Simulation summary

Fe-Ni compound FeNi₅ (#123) by HSEsol -> lowest optical-branch frequency at the BZ center (negative for an imaginary mode) 101.5 cm⁻¹